TiNi (010) surface [Pnma], 8.1 Å slab by DFT (LDA) => density of states within about 0.2 eV of the Fermi energy 1.213 states/eV per atom
Ni4MnY2P3 [P-4m2], Fe_Mn, site fraction 1/4 by hybrid DFT (HSE06) => density of states within about 0.4 eV of the Fermi energy 0.333 states/eV per atom, DOS spin polarization near EF -4.59 %, total spin moment ms of the cell 17.62 μB, largest atomic spin magnetic moment 4.043 μB